Simulation summary

Q: What does optB88-vdW give for the (100) surface plane of Rb5H3Cl2 (C2/m, No. 12) (6.2 Å thick film)?
A: The ionization potential is 3.42 eV.

Q: What does LDA give for the (100) surface plane of Al6AsSb5 (C2, No. 5) (6.4 Å thick film)?
A: The ionization potential is 5.27 eV.

Q: What does GGA-PBEsol give for the (110) surface plane of SnTe2 (Pa-3, No. 205) (5.3 Å thick film)?
A: The ionization potential is 4.79 eV.

Q: What does GGA-PBEsol give for the (100) surface plane of Rb2KOCl (Cmcm, No. 63) (8.2 Å thick film)?
A: The ionization potential is 1.80 eV.

Task: estimate the optPBE-vdW result for the (10-10) surface plane of Ti2SnO6 (P-31m, No. 162) (13.0 Å thick film).
Answer: ionization potential 6.75 eV

Q: What does HSEsol give for a free-standing 2D crystal of Si2Se (Cmcm, No. 63) (1 layer thick)?
A: The ionization potential is 5.20 eV.

Q: What does HISS give for the (010) surface plane of Cs2SrZn2S4 (C2/m, No. 12) (6.1 Å thick film)?
A: The ionization potential is 4.36 eV.

Task: estimate the r²SCAN result for the (100) surface of CuIrS2 (P2/m) (17.7 Å film).
Answer: ionization potential 3.89 eV

Q: What does rev-vdW-DF2 give for a free-standing 2D crystal of Hf2S3Te (C2/m, No. 12) (3L) (remark: doubtful)?
A: The ionization potential is 5.31 eV.

Q: What does r2SCAN+D3(BJ) give for the (100) surface plane of CaBiO2I (I4mm, No. 107) (8.0 Å thick film)?
A: The ionization potential is 5.50 eV.

Task: estimate the WC result for a free-standing 2D crystal of GeO.
Answer: ionization potential 5.78 eV

Q: What does GGA-PBEsol give for the (0001) surface plane of alpha-Ga2O3 (R-3c, No. 167) (9.0 Å thick film)?
A: The ionization potential is 6.94 eV.

Q: What does r²SCAN give for the (11-20) surface of Li4SrAs2 (R-3m) (8.7 Å film)?
A: The ionization potential is 3.82 eV.

Task: estimate the LDA result for the (11-20) surface plane of KYO2 (P6_3/mmc, No. 194) (5.1 Å thick film).
Answer: ionization potential 3.30 eV

Task: estimate the HISS result for the (100) surface plane of Ag2GeS2Te (Imm2, No. 44) (8.3 Å thick film).
Answer: ionization potential 6.36 eV

Q: What does GGA-PBEsol give for the (101) surface plane of Hg2SiTe4 (I-42m, No. 121) (16.7 Å thick film)?
A: The ionization potential is 5.17 eV.

Task: estimate the mBEEF result for the (11-20) surface of ZnWN2 (P63/mmc) (7.2 Å film).
Answer: ionization potential 3.96 eV

Task: estimate the LDA result for the (001) surface plane of InGaAl2O6 (C2/c, No. 15) (10.4 Å thick film).
Answer: ionization potential 7.23 eV

Task: estimate the HSE06 result for the (010) surface plane of GaAl4P4As (Cm, No. 8) (3.9 Å thick film).
Answer: ionization potential 6.38 eV

Q: What does HSE06 give for a free-standing 2D crystal of Bi2STeI2 (remark: doubtful)?
A: The ionization potential is 6.62 eV.

Task: estimate the r2SCAN+D4 result for the (010) surface plane of Hg2Zn3Se4Te (R3m, No. 160) (4.2 Å thick film).
Answer: ionization potential 5.76 eV

Task: estimate the LDA result for a free-standing 2D crystal of SnZnSSe (remark: doubtful).
Answer: ionization potential 5.88 eV

Q: What does GGA-PBEsol give for the (11-20) surface plane of KCrSeTe (R3m, No. 160) (5.9 Å thick film)?
A: The ionization potential is 3.48 eV.

Task: estimate the HSE06 result for the (010) surface of PbN3Br (Pnma) (4.2 Å film).
Answer: ionization potential 6.90 eV

Q: What does HSE03 give for the (100) surface plane of BaSnNb2O8 (C2/m, No. 12) (4.5 Å thick film)?
A: The ionization potential is 6.76 eV.

Q: What does HSE12s give for a film with its surfaces parallel to the (010) planes of CaO3 (approximately 9 Å thick, with S on the outermost O sites)?
A: The ionization potential is 7.05 eV.

Q: What does GGA-PBEsol give for the (010) surface of InAlTe3 (P21/c) (16.2 Å film)?
A: The ionization potential is 5.41 eV.

Task: estimate the r²SCAN result for the (010) surface of Cd3ZnS3Te (Cm) (8.3 Å film).
Answer: ionization potential 6.06 eV

Q: What does GGA-PBEsol give for the (100) surface of NaLiTe (P4/nmm) (9.0 Å film)?
A: The ionization potential is 4.50 eV.

Task: estimate the HSE06 result for the (010) surface plane of R-Nb2O5 (9.6 Å thick film).
Answer: ionization potential 7.34 eV
In experiments on Nb2O5 (phase not stated), the ionisation energy is 7.79 eV.

Task: estimate the mBEEF result for the (010) surface plane of InSbTe4 (C2/m, No. 12) (4.3 Å thick film).
Answer: ionization potential 4.53 eV

Task: estimate the HSE06 result for a film with its surfaces parallel to the (11-20) planes of Y2CF2 (about 7 Å thick, orientation given in the ordered crystal's axes, with scandium in place of the outermost yttrium).
Answer: ionization potential 4.24 eV